DFT results

compound & symmetry & system & functional & remark & result \\
\hline
Pb$_3$Se$_2$Te & P$\bar{3}$m1 & - & GFN1-xTB (tight binding) & without LO-TO splitting & highest phonon wavenumber at q = 0 (without LO–TO splitting) 187 cm⁻¹ \\
SnGeO4 & P2/c & +2% biaxial strain in the (001) plane & GGA-PBE & - & d$_{max}$ from Ge to its first coordination shell 1.990 Å; out-of-plane strain ε$_⊥$ for the (001) orientation -1.509 % \\